Calculated properties

HSE06-D3(BJ)//r²SCAN+rVV10 gives the etch step (*O)3Si(OH) + HF(g) + HF(g) → (*O)2SiF(OH) + *OH + HF(g) (HF breaking the Si-O back bond, with a second HF as the proton's relay) on TMS-functionalized amorphous SiO2 with 2.1 O-TMS groups/nm² and 2.1 OH groups/nm² (at the Si atom initially coordinated to four O atoms at 1.60, 1.61, 1.62 and 1.65 Å, breaking the 1.60 Å bond, 1.45 nm² supercell) (remark: not checked against measurements; one patch of a glass that a learned potential made; one site of one small amorphous model) a co-adsorption energy of the two reactant molecules (negative if bound) of -1.01 eV, an E_rxn (non-interacting products minus non-interacting reactants) of 0.58 eV, an E(separated products) − E(separated reactants) at the best site found of -0.87 eV and a ΔE_rxn from isolated reactants to adsorbed products (before desorption) of 0.18 eV.
HSE06-D3(BJ)//r²SCAN+rVV10 with a CCSD(T) cluster correction predicts that the etch step (*N)2(*NH)Si(OH) + HF(g) + HF(g) → (*N)(*NH)SiF(OH) + *NH + HF(g) (HF breaking the Si-N back bond (to *N), with a second HF as the proton's relay) on β-Si3N4(0001) with a mixed termination of 6.0 OH nm⁻² and 6.0 NH nm⁻² (in-plane cell area of 1.50 nm²) (remark: not checked against measurements; the surface is metastable, as it has a lower form) has a co-adsorption energy of the two reactant molecules (negative if bound) of -0.98 eV, an E_rxn (non-interacting products minus non-interacting reactants) of 0.06 eV and a ΔE_rxn from isolated reactants to adsorbed products (before desorption) of -0.43 eV.